DFT results

We ran DFT (PBEsol) on rhombohedral YScInAlO₆ (R3, rhombohedral) and found that its calculated smallest valence-to-conduction band gap at the same k-point is 3.772 eV.
When orthorhombic Mo₈N₅ (Cmmm, orthorhombic) is calculated with DFT (PBE), the average volume per atom is 11.6 Å^3/atom.
We ran PET-OMat-S (machine-learned potential) on tetragonal In₂GaAs₃ (I-4m2, tetragonal) (-2.4% biaxial strain in the (001) plane) and found that its lowest optical phonon frequency at Γ (imaginary shown as negative) is 47.76 cm-1.
When orthorhombic Ni₂GaAl₂Pb₅ (Imm2, orthorhombic) is calculated with DFT (PBE), the total magnetic moment per atom is 0.00 Bohr magnetons per atom.
We ran DFT (PBEsol) on BaMgSi (P4/nmm) and found that its enthalpy of formation is -0.44 eV/atom.
We ran GLLB-SC on rutile-type CaBr₂ (P4₂/mnm, tetragonal) (at 1 GPa) and found that its electron effective mass is 0.37 m_e.
When trigonal Sn₃SSe₂ (P-3m1, trigonal) (on the lattice of Pb3SSe2) is calculated with DFT (PBEsol), the density of electronic states g(E) within roughly 0.2 eV on either side of the Fermi level is 0.415 states/eV per atom.
We ran MACE-MPA-0 (machine-learned potential) on trigonal Ta₃Nb₃C₂N₄ (P-3m1, trigonal) and found that its lowest optical phonon frequency at Γ (imaginary shown as negative) is -55.89 cm-1.
When CuAu-ordered Ga₀.₅Al₀.₅As is calculated with PBE+D3(BJ), the lowest optical phonon frequency at Γ (imaginary shown as negative) is 82.56 cm-1.
We ran DFT (PBEsol) on cubic ordered Al₀.₇₅Ga₀.₂₅Sb (P-43m, cubic) (on the lattice of Al3GaBi4) and found that its mean NN distance is 2.748 Å and its mean bond length between the Sb site and its 4 nearest neighbours is 2.750 Å.
We ran DFT (PBEsol) on Ti2HfCN2 (I4mm) (+1.2% biaxial strain in the (001) plane) and found that its strain component in the direction normal to (001) is -0.515 %.
We ran PET-OMat-S (machine-learned potential) on Ca6BiSiN2 (Fm-3m) and found that its enthalpy of formation is -0.84 eV/atom.